{"compound": "a shorted capacitor of tetragonal (P4mm) BaTiO3 (001) between Pd(001) electrodes", "system": "17 cation planes thick, ending in TiO2, fcc Pd strained to fit the film, abrupt single-domain model", "method": "TASK on r²SCAN+rVV10 geometries", "remark": "the same calculation in HSE06 missed its lab check; carriers spilled into the film in r2SCAN+rVV10, so barriers and fields reflect a pinned band edge, not the interface", "n-type SBH (polarization away from the interface) [eV]": 0.53, "conduction-band offset from the electrode Fermi level (P toward the interface) [eV]": -0.25, "hole barrier Φ_h at the interface with negative bound polarization charge [eV]": 2.07, "E_F − E_V at the interface that the polarisation points towards [eV]": 2.86}
{"compound": "reaction Hacac* → acac* + H* on Al-terminated RuAl(100)", "system": "Hacac: acetylacetone (enol), acac: acetylacetonate", "method": "rev-vdW-DF2", "O-H bond length in the transition state (breaking bond) [angstrom]": 1.18, "ν‡ (magnitude of the imaginary frequency, fixed slab) [cm-1]": 1040, "net Bader charge of the adsorbate at the transition state [e]": -2.06, "zero-point vibrational energy correction to the forward reaction barrier [eV]": -0.14}
{"compound": "amorphous HfO2 surface with an F coverage of 6.7 nm⁻²", "system": "reaction Hf(NMe2)2* + F* + HNMe2(g) → Hf(NMe2)3* + HF(g) at a top Hf atom (originally bonded to 5 F and 1 O), A = 1.19 nm² per surface cell", "method": "HSE06-D3(BJ)//r²SCAN+rVV10", "remark": "not checked against measurements; one patch of a glass that a learned potential made; the surface is metastable, as it has a lower form", "ΔE of ligand uptake [eV]": 1.26}
{"compound": "Al(EtCp) adsorbed on Al/Ir-terminated IrAl(110)", "method": "rev-vdW-DF2", "shortest Al-Ir distance (adsorbate Al, surface Ir) [angstrom]": 2.49, "shortest bond from adsorbate Al to surface Al [angstrom]": 2.91, "longest C-C bond length in the adsorbate [angstrom]": 1.53, "max. Al-C bond length (adsorbate) [angstrom]": 2.29}
{"compound": "Si_Ni at the Σ3 (112)[1-10] STGB in CsCl-type NiAl", "system": "replacing the least crowded nickel atom, one solute atom for every 0.80 nm²", "method": "r2SCAN", "remark": "not checked against measurements", "segregation energy E_seg (zero: solute substituting in bulk NiAl, negative: bound) [eV]": -0.12}
{"compound": "the gas-phase dissociative electron attachment e⁻ + BFI2 → BI2⁻ + F", "method": "r²SCAN-D4//ωB97X-D3(BJ)", "remark": "not checked against measurements", "thermodynamic threshold energy at 0 K [eV]": 5.06}
{"compound": "reaction RhF6* + Si* → RhF5* + SiF* on Si-terminated MnP-type RhSi(011) (axes b < a < c)", "method": "harmonic transition-state theory on r²SCAN+rVV10//rev-vdW-DF2", "remark": "the same calculation in rev-vdW-DF2 missed its lab check on barriers; the path may rise further; only an estimate, as no saddle converged", "log10(k_rev/s⁻¹) at 300 °C, per site at unit coverages": -10.2}
{"compound": "IM2 (aqueous Si–O cleavage by HF2⁻, Si(OSiH3)2(OH)-OSiH3 cluster model of SiO2)", "system": "3 further explicit waters, etchant at 1 mol/L, associative path; at this point: adduct", "method": "B3LYP-D4/C-PCM", "length of the Si–O bond to the leaving group [angstrom]": 1.898, "Si-F bond length (entering group) [angstrom]": 1.706, "angle of the new bond relative to the bond to the leaving group [deg]": 177}
{"compound": "hydroxylated α-cristobalite SiO2(101) with 4.9 single silanols per nm²", "system": "reaction O-Si(SiCl3)Cl2* + NH3 → O-Si(SiCl3)Cl(NH2)* + HCl (co-reactant's ligand exchange; following O-H* + Si2Cl6 → O-Si(SiCl3)Cl2* + HCl; the grafted Si is bonded to one O of the surface; SiCl3 = trichlorosilyl), lateral cell area of 1.63 nm²", "method": "r²SCAN+rVV10", "remark": "not checked against measurements", "ΔE_ads before reaction (negative if bound) [eV]": -0.91, "overall reaction energy, from separated reactants to separated products [eV]": 0.15, "energy of reaction from isolated reactants to adsorbed products, before any product desorbs [eV]": -0.33, "energy required to desorb the gaseous product [eV]": 0.48}
{"compound": "the reaction AlH(CH3)2Br* → AlH(CH3)2* + Br* on Al-terminated γ-TiAl(110)", "method": "RPBE//rev-vdW-DF2", "remark": "this method puts whole depositions too far uphill; a bond is so stretched that an adsorbate may be little more than its pieces", "ΔE_rxn (species adsorbed separately) [eV]": -0.05}
{"compound": "gas-phase reaction AlH(CH3)F → Al(CH2)F + H2", "method": "CCSD(T)//PBE0-D3(BJ)", "remark": "not checked against measurements", "reaction enthalpy Δ_rH at T = 298 K [kJ mol⁻¹]": 295.6}
{"compound": "zinc-blende BP", "system": "Zr-on-B substitution (Zr_B), q = +1, Zr relaxed off-site, no electron–phonon scattering, defect density 1e20 cm⁻³", "method": "PBEsol (partly with r²SCAN force constants) + T-matrix and Boltzmann transport", "remark": "the same calculation in r2SCAN missed its lab check on dopants that give free carriers; from a small supercell, whose images affect the defect strongly", "mean phonon-defect scattering rate τ⁻¹ at 1.5 THz from the mass perturbation V_M alone [ns⁻¹]": 0.30, "mean phonon-defect scattering rate τ⁻¹ at 2 THz from the mass perturbation V_M alone [ns⁻¹]": 1.1, "mean phonon-defect scattering rate τ⁻¹ at 3 THz from the mass perturbation V_M alone [ns⁻¹]": 9.7, "mean phonon-defect scattering rate τ⁻¹ at 4 THz from the mass perturbation V_M alone [ns⁻¹]": 90, "mean phonon-defect scattering rate τ⁻¹ at 6 THz from the mass perturbation V_M alone [ns⁻¹]": 140, "mean phonon-defect scattering rate τ⁻¹ at 8 THz from the mass perturbation V_M alone [ns⁻¹]": 73}